DFT results

compound, symmetry, case, theory, remark, result, experiment
ordered Ta₀.₆Nb₀.₄W, P2/m, -, PBEsol, -, lowest optical phonon at the zone centre (negative if imaginary) 61.98 cm⁻¹, -
MoPb₃O₈, Immm, -, HSE06, doubtful: it includes the strain energy of another functional's geometry, formation energy -1.09 eV/atom, -
popovite (Cu₅As₂O₁₀), -, "Cu_As⁰, 34-atom simulation cell", GAM, "doubtful: the moment doesn't fit the electron count, so bands are partly filled on this k-mesh", net spin moment of the cell 7.471 μB; largest spin moment on one atom 0.548 μB, -
Cs2RhF4Cl2, I4/mmm, "(100) surface, 6.9 Å film", HSE03, -, ionization potential 7.42 eV, -
Fe₃Al (triiron aluminide), Fm3̄m, -, PBEsol, -, lattice constant a 5.658 Å, a = 5.792 Å (BiF3 type (D03))
La₂Ru₃Fe, R3̄m, -, r²SCAN, -, density of states within about 0.4 eV of the Fermi level 0.942 states/eV per atom; spin polarisation near the Fermi level -17.76 %; largest spin moment on one atom 2.815 μB, -
LaCo₄Al, P6̄m2, -, PBEsol+DMFT, -, largest lasting moment of a d shell in the paramagnet 0.732 μB; largest instantaneous moment of a d shell 1.595 μB, -
ordered In₀.₅Ga₀.₅F₃, P3̄1c, "Ga_In⁰, pure-element reservoirs, 48-atom supercell", r2SCAN+D3(BJ)-ATM, doubtful: it includes the strain energy of another functional's geometry, formation energy -0.04 eV, -
LaFeSi2, R-3m, "(11-20) surface, 7.8 Å film", v2-sregTM, -, calculated band gap 0.00 eV, -
Rb₂GeClBr₃, Immm, "V_Br⁰ (6-fold site), 35-atom simulation cell", PBEsol, -, mean outward shift of the defect site's first shell of neighbours -0.413 Å; largest shift of a host atom 0.413 Å, -
Hg2Zn3SeTe4, Cm, "Sb substituting for Te (site 3 of 4), 1 in 12", r²SCAN, -, lattice constant a 7.586 Å; lattice constant b 4.383 Å; lattice constant c 18.16 Å; mean distance from the doped site to its 4 nearest neighbours 2.615 Å; change in volume per atom -0.519 %, -
SrScSn, P4/nmm, "(100)-oriented surface, 7.2 Å thick", PBEsol, -, work function 3.24 eV, -
Ti₅CuSb₂, I4/mcm, -, PBEsol, -, density of states within about 0.4 eV of the Fermi level 1.167 states/eV per atom, -
wurtz-kesterite Ag₂ZnSiS₄, -, "Hg_Zn, 1 out of 4", MACE-MPA-0 (machine-learned potential), -, substitution energy 1.35 eV, -
FrLi₂As, Pmmn, -, r²SCAN, -, electron effective mass 0.19 m_e, -
Zr₂PdAl, P4/mmm, -, PBEsol, -, lowest optical phonon at the zone centre (negative if imaginary) 107.9 cm⁻¹, -
Mg₃Zr₄, P6₃/m, "(0001)-oriented surface, 7.5 Å thick", rev-vdW-DF2, doubtful: it includes the strain energy of another functional's geometry, surface energy 1.36 J/m2, -
InAl₂P₂As, P6₃mc, -, HSE06, -, volume 22.9 Å³/atom, -
ScTi₄Rh₅, P4/mmm, "Ti_Rh⁰ (site 2 of 3), 40-atom simulation cell", HSE06, -, density of states within about 0.4 eV of the Fermi level 0.597 states/eV per atom, -
Ni2As, Fm-3m, "Ga substituting for As, 6.25% Ga", PBEsol, -, density of states within about 0.4 eV of the Fermi level 0.794 states/eV per atom, -
ordered GaP₀.₂As₀.₆Sb₀.₂, Imm2, -, LDA, -, electron effective mass 0.03 m_e, -
ordered Sc₀.₆₂₅In₀.₃₇₅N, Pmmm, "V_Sc⁰ (site 2 of 2), pure-element reservoirs, 32-atom supercell", r²SCAN, -, formation energy 9.79 eV, -
Mg₂La₃Ag, P4/mmm, "(101)-oriented surface, 11.0 Å thick", PET-OMAD-S (machine-learned potential), -, surface energy 0.78 J/m2, -
BaAg2Ge2, I4/mmm, "(100) surface, 9.1 Å film", HSE06, -, density of states within about 0.2 eV of the Fermi level 0.356 states/eV per atom, -